According to DFT (PBEsol), Sc4SbTe4 (space group C2/m) has an atomic volume of 26.6 A^3/atom. At the PET-MAD-S 1.6 (machine-learned potential) level, B₄AlP₃As₂ (space group Imm2) shows an atomic volume of 14.0 A^3/atom. At the MACE-MPA-0 (machine-learned potential) level, ordered Ga₀.₄Al₀.₆Sb (space group Cm) shows an atomic volume of 29.9 A^3/atom. According to PET-OMat-S (machine-learned potential), V₂OH₄ (space group C2/m) has an atomic volume of 8.4 A^3/atom. At the DFT (PBEsol) level, ZrNiSi (space group I4/mmm) shows an atomic volume of 14.8 A^3/atom. According to DFT (PBEsol), Cu4ZnHgSn2Se6Te2 (space group Cm) has an atomic volume of 24.7 A^3/atom. According to r2SCAN+rVV10, Ta₂MoO₆ (space group P4₂/mnm) has an atomic volume of 11.5 A^3/atom. According to r2SCAN meta-GGA, Ba₂AlSiP (space group P2₁/m) has an atomic volume of 32.7 A^3/atom.